1. monoclinic Au₂SnS₃ (Cc, monoclinic), neutral antisite S on the Au sublattice (site 1 of 2), 36-atom cell: HSE06 (remark: doubtful) calculated widest gap near the Fermi level 0.946 eV
2. tetragonal InGa₂AlP₄ (P4̄m2, tetragonal): HSE06@PBE calculated widest gap near the Fermi level 2.132 eV, calculated gap between filled and empty levels 2.132 eV